optB88-vdW//r2SCAN+rVV10 predicts that the reaction HfCp(OMe)3 → C8H13HfO3* + H* (by C-H scission; HfCp(OMe)3 = (cyclopentadienyl)trimethoxohafnium) at a full inhibitor layer of (dimethylamino)trimethylsilane (bound by SiMe3(NMe2) → SiC5H14N* + ½ H2; 1.9 per nm²), less one molecule per cell, on bare Ru(0001) surface (1.57 nm² cell) (remark: not checked against measurements) has an E(adsorbed products) − E(separated reactants) of -2.24 eV.